We ran r2SCAN on Rh₂BeAl (No. 65) and found that its net moment is 0.0 μB per atom.

We ran r2SCAN on Li₂Cu₅S₅ (No. 156) and found that its net moment is 0.0 μB per atom.

When GaCrSe₃ (No. 62) is calculated with r2SCAN, the calculated least direct gap is 1.49 eV.

When LiTlO (R-3m) is calculated with rev-vdW-DF2, the energy of formation is -1.3 eV per atom.

We ran HSE06 on CrO (R-3m) and found that its calculated least direct gap is 0.66 eV and its density is 4.95 g/cm³.

When ScZrAsTe (No. 186) is calculated with r2SCAN, the volume is 23 Å³ per atom.

We ran r2SCAN on BaAlBO₄ (No. 146) and found that its energy of formation is -3.1 eV per atom.

When MnCo₄Ga₂Al (No. 139) is calculated with r2SCAN, the energy of formation is -0.3 eV per atom.